Calculated properties

Formula & Space group & Case & Theory & Remark & Result \\
\hline
amorphous In$_2$O$_3$ (a-In$_2$O$_3$) & - & O atom (bonded to 4 In; 2.91 Å from the defect) at an O vacancy holding two H (charge +2; as one H on metal and a hydroxyl; the missing O was bonded to 3 In; nearest metals In at 2.2 Å, In at 2.3 Å, In at 2.4 Å, In at 3.2 Å and In at 3.2 Å) & LAK on r²SCAN geometries & such values missed their lab check; a learned potential made the glass & quadrupole coupling C_Q of ¹⁷O -1.00 MHz \\
distorted form of the adsorbate-free c-TaN(100) surface & - & C atom (bonded to 2 F and C, and to Ta of the surface; C-F 1.37 to 1.47 Å, C-C 1.51 Å, C-surface Ta 2.28 Å) of intact adsorbed hexafluorobutadiene, coverage 0.65 per nm² & r²SCAN ΔSCF on r²SCAN+rVV10 geometries & not checked against measurements; the thin slab distorts; the surface is metastable, as it has a lower form; the slab is probably too thin, so it may be 0.4 eV off; at best metastable, as a reacted form is lower & core-level C 1s binding-energy shift (relative to C bonded to 2 F and C in gaseous C4F6, after adding the adsorbate-free surface's work function) -4.51 eV; initial-state part of the C 1s shift (relative to C bonded to 2 F and C in gaseous C4F6, after adding the adsorbate-free surface's work function) -1.80 eV; final-state (screening) part of the C 1s shift (relative to C bonded to 2 F and C in gaseous C4F6, after adding the adsorbate-free surface's work function) -2.71 eV \\
H-terminated Ge(100)-(2×1) with one H per dimer atom & - & reaction Ge-H* + MgCp2 → Ge-C5H5* + MgH(C5H5) (ligand's swap with surface hydrogen), 1.28 nm² cell & RPBE//r²SCAN+rVV10 & not checked against measurements; no saddle was found & activation barrier (from the adsorbed state) 1.10 eV; overall barrier (largest rise from any state to a later one, desorption included) 1.71 eV \\
bare TiN(100) & - & P atom (in C4H10O3P; bonded to 3 O and C) of reacted BuPO3H2 (split into C4H10O3P (on Ti) and H (on Ti)), coverage 0.56 per nm² & r²SCAN ΔSCF on r²SCAN+rVV10 geometries & not checked against measurements; other products may be lower & initial-state part of the P 2p3/2 shift (relative to P bonded to 3 O and C in gaseous BuPO3H2, after adding the adsorbate-free surface's work function) -0.90 eV \\
amorphous 3:2:1 indium-gallium-zinc oxide & - & defect-free & DFT-r2SCAN & such values missed their lab check; a learned potential made the glass & mean size of the quadrupole coupling C_Q of ⁶⁷Zn (highest of 8 quenched samples) 21.7 MHz; scatter (1σ) of the mean size of the quadrupole coupling C_Q of ⁶⁷Zn (over 8 quenched samples) 0.6 MHz; mean size of the quadrupole coupling C_Q of ⁷¹Ga (mean over 8 quenched samples) 16.1 MHz; mean size of the quadrupole coupling C_Q of ⁷¹Ga (lowest of 8 quenched samples) 14.4 MHz; mean size of the quadrupole coupling C_Q of ⁷¹Ga (highest of 8 quenched samples) 17.9 MHz; scatter (1σ) of the mean size of the quadrupole coupling C_Q of ⁷¹Ga (over 8 quenched samples) 1.2 MHz \\
GaN(10$\bar{1}$0) surface carrying 6.1 adsorbed chlorine atoms per nm², with no adsorbates beforehand & - & removal of one surface atom as GaCl3(g), 0.99 nm² cell & rev-vdW-DF2//r²SCAN+rVV10 & not checked against measurements; a rebuilt layer, which a real surface needn't reach; an upper bound & removal energy (at the easiest site found, with any ligands taken from the surface) 3.05 eV \\
hydroxylated monoclinic ZrO2(-111), with 4.5 bridging OH per nm² & - & surface Zr atom (bonded to 6 O, and to O of the adsorbate; 1.3 Å below the adsorbate-free surface's top heavy atom) beside intact adsorbed H2O, coverage 0.75 per nm² & HSE06 ΔSCF on r²SCAN+rVV10 geometries & its lab check passed, but had no case like this; a bond of the surface opens; less sure for a transition metal in a compound & core-level Zr 3d5/2 binding-energy shift (relative to the substrate's own line) 0.36 eV \\
interstitial H in amorphous In-Ga-Zn oxide (In:Ga:Zn = 1:3:2) & - & 168-atom sample no. 3 & HISS & a learned potential made the glass; the activation energy is too high, to judge by measurements & long-range migration barrier from the deepest site (charge +1) 1.70 eV \\
corundum (Al$_2$O$_3$) & - & complex formed by Zn substituting for Al and Ge substituting for Al, in its lowest form at each charge & DFT-HSE06 & not checked against measurements & change in formation energy at a hydrostatic volume change of -1.5% (charge 0) 155 meV; change in formation energy at a hydrostatic volume change of +1.5% (charge 0) -150 meV; change in formation energy at -2% biaxial strain in the (001) plane (charge 0) 363 meV; change in formation energy at +2% biaxial strain in the (001) plane (charge 0) -348 meV; change in formation energy at -1% strain under uniaxial stress along [100] in the most favourable orientation (charge 0) 62 meV; change in formation energy at +1% strain under uniaxial stress along [100] in the most favourable orientation (charge 0) -63 meV \\
tetragonal HfSiO$_4$ & I4$_1$/amd, No. 141 & vanadium substituting for Hf, charge -2, spin 3/2, about C2v symmetry, nucleus: V with 6 O at 2.12 to 2.22 Å, part of the defect and with the most spin & r²SCAN on HSE06 geometries & - & net spin on the atom (in its Voronoi cell) 2.704 electrons \\
Ti$_{48}$Si$_{12}$C$_{40}$ (amorphous) & - & melt-quenched & DFT-PBEsol & some light atoms bonded to each other; a learned potential made the glass & density of states at the Fermi level 0.47 states/(eV atom) \\
zinc-blende AlAs & - & B at an interstitial site, charge +1 & r²SCAN + T-matrix & not checked against measurements; the defect's scattering is probably a little low; a charged defect's resonance can depend on the cell's size & lowest resonant phonon-scattering frequency (sharp or broad, from the scattering phase shifts) 2.0 THz \\
cubic C & Fd$\bar{3}$m, No. 227 & complex formed by a substitutional Be dopant and a substitutional B dopant, charge -1, atom: B with 3 C at 1.53 Å and 1 Be at 2.02 Å, part of the defect & PBEsol ΔSCF on r²SCAN geometries & such values missed their lab check, which had only other elements; one k-point can split like atoms by about 0.3 eV; less sure, as charge may have moved towards the hole & core-level B 1s binding-energy shift (relative to B on C's site at charge -1) 1.39 eV \\
(benzene)(1,3-cyclohexadiene)ruthenium adsorbed on Ru(0001), with a quarter layer of O in hcp hollows (2×2) & - & coverage 0.99 per nm², reacted: split into RuC6H8 (on O and Ru) and C6H6 (unbound), 6 Ru-C bonds opened & vdW-DF2 & not checked against measurements; other products may be lower & reactive adsorption energy from the gas (negative if exothermic) -2.18 eV \\
beta-Ga$_2$O$_3$ & - & complex formed by Ti substituting for Ga and Li substituting for Ga, charge -1, on the Ga site with 6 O at 1.94 to 2.07 Å & DFT-r2SCAN & - & Bader charge of O (one atom 1.3 Å from the defect's centre) -1.18 e; Bader charge of O (one atom 1.5 Å from the defect's centre) -1.27 e; Bader charge of O (one atom 2.4 Å from the defect's centre) -1.30 e; Bader charge of O (mean over 2 atoms 2.5 Å from the defect's centre) -1.29 e; Bader charge of O (one atom 2.6 Å from the defect's centre) -1.31 e; Bader charge of Ga (one atom 2.7 Å from the defect's centre) 2.00 e \\
bare, unpassivated ($\bar{1}$11) surface of the monoclinic polymorph of HfO$_2$ & - & C atom (bonded to 3 H and Al, and to Hf of the surface) of intact adsorbed AlMe2(OiPr), coverage 0.76 per nm² & r²SCAN ΔSCF on r²SCAN+rVV10 geometries & its lab check passed, but had no case like this & core-level C 1s binding energy (from the vacuum level of the adsorbate-free surface, calibrated to one measured line) 288.75 eV \\
amorphous Ga-Zn-O with Ga:Zn = 1:5 & - & O atom (bonded to 1 Ga and 2 Zn; 2.56 Å from the defect) at interstitial H (charge +1; as a hydroxyl; nearest metals Zn at 2.6 Å, Zn at 2.6 Å, Zn at 2.7 Å, Zn at 3.1 Å and Ga at 3.4 Å) & DFT-r2SCAN & not checked against measurements; a learned potential made the glass; includes a lasting rearrangement of the glass; without the cell's charged background, about 0.2 eV higher per unit of positive charge; with the core hole its sign may differ & initial-state O 1s binding-energy shift (relative to its element's mean in the defect-free film) -0.63 eV; initial-state O 1s binding-energy shift (relative to the same atom without the defect) -0.13 eV \\
beta-Si$_3$N$_4$ & - & Ir substituting for Si, charge +1 & DFT-r2SCAN & - & displacement of Ir from the lattice site 0.27 Å \\
amorphous 2:3:1 indium-gallium-zinc oxide & - & Ga atom (bonded to 4 O; 2.38 Å from the defect) at an O vacancy holding one H (charge +1; as H on metal; the missing O was bonded to 1 In, 2 Ga and 1 Zn; nearest metals Ga at 2.0 Å, Zn at 2.1 Å, In at 2.3 Å, Ga at 2.4 Å and Ga at 3.4 Å) & LAK on r²SCAN geometries & such values missed their lab check; a learned potential made the glass; includes a lasting rearrangement of the glass & quadrupole coupling C_Q of ⁷¹Ga -16.7 MHz \\
freestanding (111)-oriented cubic fluorite CeO$_2$ (Fm-3m) film 6 cation layers thick & - & 1×2 cell, bare, doped with 2 La for Ce and 1 O vacancy per 102 Å² cell, dopants in the outermost cation layer & LDA on r²SCAN+rVV10 geometries & the same calculation in r2SCAN+rVV10 missed its lab check & segregation energy from the film's middle (negative if favorable) -0.569 eV per La \\
CuAu-I ordered GaInAs$_2$ & P$\bar{4}$m2, No. 115 & complex formed by H at an interstitial site and a vacancy on the In sublattice, In and Ga in alternate (001) planes (the real alloy is mostly random), charge -1, Cs symmetry, local vibrational mode: the 3rd highest of 3, a bend or wag of H across its bond to As & HSE06 at r²SCAN's lattice & - & harmonic wavenumber (64-site cell, one k-point) 519 cm-1 \\
F-terminated bixbyite Y$_2$O$_3$(111) (3.1 F nm⁻²) & - & reaction YI* + 2 F* → Y vacancy + YF2I(g) at a top Y atom (originally bonded to 3 O and 3 F), 1.94 nm² cell & rev-vdW-DF2//r²SCAN+rVV10 & not checked against measurements; a state may be metastable & desorption energy of the etch product 7.82 eV \\
chd adsorbed on Rh(111) precovered with 1.9 (MeCp) per nm² & - & 1.57 nm² cell, chd: 1,3-cyclohexadiene & optB88-vdW//rev-vdW-DF2 & the same calculation in rev-vdW-DF2 missed its lab check on clean surfaces & adsorption energy (negative if bound) -2.12 eV \\
orthorhombic ZnMgO$_2$ & Pmc2$_1$, No. 26 & Pt at an interstitial site, an ordered alloy & DFT-HSE06 & a lower state may be missing; spin-orbit coupling matters here, and is left out; less sure for a partly filled d or f shell; the host's gap may be too narrow; this method missed its lab check & transition level above valence band (+2/+1) 1.57 eV; transition level below conduction band (+2/+1) 2.30 eV; transition level above valence band (+1/0) 1.98 eV; transition level below conduction band (+1/0) 1.89 eV \\
S_Al substitution at the metastable configuration of the coincidence-site-lattice interface between Al$_3$Sc(111) and N-terminated wurtzite AlN(000$\bar{1}$) & - & substituting for Al 1.7 Å from the interface plane, one solute atom per 1.16 nm², matched at 4:13 surface cells, rotated by 13.9°, AlN strained by 3.2% and 3.2% & DFT-r2SCAN & not checked against measurements; an idealized interface, with no sites tried inside the AlN; the clean interface may be only metastable; the solute relaxes over 1 Å off that site & segregation energy from a substitutional site in bulk Al3Sc (negative if bound) -1.96 eV \\
OH-terminated α-cristobalite SiO$_2$(101), 4.9 single SiOH/nm² & - & reaction O-SiHMe2* + O3 → O-SiMe2(OOOH)* (oxidant's insertion; following O-H* + SiH2Me2 → O-SiHMe2* + H2; the grafted Si is bonded to one O of the surface), 1.63 nm² cell & transition-state theory on HSE06-D3(BJ)//r²SCAN+rVV10 & not checked against measurements; one determinant describes ozone poorly & log10 of the rate constant of crossing the barrier in s⁻¹ (from the adsorbed state, 300 °C) 10.6; log10 of the rate constant of crossing the barrier in s⁻¹ (from the adsorbed state, 400 °C) 10.8 \\
elementary step SiH$_3$CH$_3$* → SiH$_2$CH$_3$* + H* on the Ni/Si-terminated NiSi(111) surface precovered by 1.3 iPr-amd nm⁻² & - & 1.54 nm² cell, iPr-amd: N,N'-diisopropylacetamidinate & r²SCAN+rVV10//rev-vdW-DF2 & the same calculation in rev-vdW-DF2 missed its lab check on clean surfaces' barriers; only an estimate, as no saddle converged & reverse activation barrier from the separately adsorbed products 1.30 eV; energy of the transition state relative to the gas-phase reactant -0.37 eV \\
bare Ir(111) & - & Sn atom (bonded to Ir of the surface) of intact adsorbed SnCl4, coverage 0.98 per nm² & PBEsol ΔSCF on r²SCAN+rVV10 geometries & not checked against measurements; partly dissociated, with a bond stretched by over 18%; at best metastable, as a reacted form is lower & core-level Sn 3d5/2 binding-energy shift (relative to Sn bonded to 4 Cl in gaseous SnCl4, after adding the adsorbate-free surface's work function) -3.91 eV \\
B20 RuSi & - & Ar at an interstitial site & DFT-HSE06 & this charge state isn't settled & distance from the Ar atom to its nearest neighbour, Ru (charge -1) 2.16 Å; distance from the Ar atom to its nearest neighbour, Ru (charge -2) 2.17 Å \\
zircon (ZrSiO$_4$) & - & vacancy on the O sublattice, charge +1, spin 1/2, about Cs symmetry, nucleus: Zr with 7 O at 2.08 to 2.23 Å, 3.13 Å from the atom with the most spin & PBEsol on HSE06 geometries & this charge is never the stable one; the isotropic part is numerically unsure by about 3 MHz; the isotropic part lacks core polarization & isotropic ⁹¹Zr hyperfine coupling a 3.47 MHz \\
low-density non-crystalline InGaZnO$_4$ (mass density 5.24 g/cm³) & - & Ga atom (bonded to 4 O; 3.56 Å from the defect) at interstitial H (charge +1; as a hydroxyl; nearest metals Ga at 2.4 Å, Ga at 2.6 Å, In at 2.8 Å, In at 3.1 Å and Zn at 3.3 Å) & LAK on r²SCAN geometries & such values missed their lab check; a learned potential made the glass; includes a lasting rearrangement of the glass & quadrupole coupling C_Q of ⁷¹Ga -6.5 MHz \\
reaction Si$_3$H$_8$* + I* → SiH$_3$SiH$_2$SiH$_2$* + HI* on Si-terminated NbSi$_2$(10$\bar{1}$2) precovered with 5.2 I per nm² & - & 1.53 nm² cell & RPBE//rev-vdW-DF2 & the barrier may be too high, as the path starts above the reactants' lowest state; the surface itself rearranges; it binds differently on the clean surface; the clean surface's value is doubtful & energy of the transition state less that on the clean surface, both relative to the gas 1.52 eV \\